We ran rev-vdW-DF2 on the reaction Ru(Me-amd)2(CO)2* + H* → Ru(Me-amd)(CO)2* + HMe-amd* on Ru(10-11) (HMe-amd: N,N'-dimethylacetamidine, Me-amd: N,N'-dimethylacetamidinate) (remark: the saddle is only one stage's, and another may be higher; DFT didn't follow the whole path) and found that its d_TS(Ru-N), breaking bond is 2.38 angstrom, its transition-state N–H distance for the bond being formed is 1.35 angstrom, its magnitude of the imaginary frequency at the transition state in the rigid-slab approximation is 1137 cm⁻¹, its Bader charge on the adsorbate in the transition state (net) is -0.80 e and its ZPE(TS) − ZPE(reactant state) is -0.01 eV.